Computed values

Task: estimate the DD-PBE0 on HSE06 geometries result for the C–O complex (Cᵢ–Oᵢ) in diamond cubic silicon (charge +1, spin 1/2, about Cs symmetry, nucleus: Si with 4 Si at 2.33 to 2.36 Å, 5.15 Å from the atom with the most spin, mean of 2 alike) (remark: sensitive to the k-mesh; the isotropic part lacks core polarization).
Answer: isotropic ²⁹Si hyperfine parameter A_iso -12.1 MHz and b(²⁹Si) (A∥ = a + 2b) -2.03 MHz

Task: estimate the r2SCAN result for an O atom (bonded to 2 In and 1 Zn; 2.93 Å from the defect) at an O vacancy holding one H (charge +1; as H on metal; the missing O was bonded to 1 Ga and 3 Zn; nearest metals Zn at 1.7 Å, Zn at 1.9 Å, Zn at 2.1 Å, Ga at 2.7 Å and In at 3.5 Å) in amorphous phase of In-Ga-Zn-O with 1:2:1 cation stoichiometry (remark: such values missed their lab check; a learned potential made the glass).
Answer: NQCC C_Q for ¹⁷O 5.78 MHz and quadrupolar asymmetry 0.24

Q: What does PBEsol give for Pd₄Y₃ in R-3 (at the r2SCAN equilibrium geometry)?
A: The resistivity–mean free path product for transport along a, constant-λ approximation is 27.3 ×10⁻¹⁶ Ω m², the resistivity–mean free path product for transport along c, constant-λ approximation is 22.3 ×10⁻¹⁶ Ω m² and the ρ0λ from the directionally averaged conductivity in the constant-mean-free-path approximation is 25.4 ×10⁻¹⁶ Ω m².

Q: What does rev-vdW-DF2 give for the elementary step CH₂C* + O* → CHC* + OH* on Ru(10-15)?
A: The stretched C-H bond length in the TS geometry (bond breaking) is 1.57 Å, the H-O bond length in the transition state (forming bond) is 1.40 Å, the abs(ν_imag) at the TS, rigid slab is 1564 cm⁻¹, the net Bader charge on the adsorbate in the activated complex is -1.36 e and the zero-point energy correction to the forward activation energy is -0.12 eV.